Computed values

(110) Mg3ZnAl surface (No. 12), 4.2 Å thick layer by HISS -> theoretical band gap E_g 0.00 eV
Ca3Ag2 (P4/mbm), (100) surface, 16.0 Å film by vdW-DF-cx -> work function φ 3.00 eV
Ni3Pt5Si8Ge8 (No. 139) by HSE06 -> theoretical band gap E_g 0.00 eV
BaLa2PdO5 (P4/mbm), P substituting for O (6-fold site), 1 in 20 by r2SCAN -> theoretical largest energy gap near the Fermi level 1.289 eV, theoretical energy gap between occupied and unoccupied states 0.375 eV
P2WO8, isolated sheet by HSE06 -> ionization potential 10.95 eV
PbSnTe2 (Amm2), Sb substituting for Sn, 1 in 6 by r²SCAN+rVV10 (remark: doubtful) -> energy of substitution 0.72 eV
KLiCu2Br4 (I222), (001) surface, 8.3 Å film by HSE06 -> surface energy per unit area 0.05 J/m^2
(010) MgZn2Te3 surface (No. 36), 11.4 Å thick layer by HSE06 -> theoretical E_g (direct) 2.677 eV
Ge3Si5 (No. 10), antimony-on-silicon substitution (Sb_Si) (site 3 of 5), site fraction 1/20 by PBEsol -> energy of substitution 0.82 eV
Sr6Rh2Ag (P-31m), Pd substituting for Rh, 16.7% Pd by SOGGA -> density of states N(E) averaged over approximately E_F ± 0.4 eV 0.589 states/eV per atom
(101) MoPt5Cu4 surface (No. 123), 5.4 Å thick layer by optPBE-vdW -> theoretical band gap E_g 0.00 eV
HfZrVS6 (No. 146) by r²SCAN+rVV10 -> theoretical band gap E_g 0.00 eV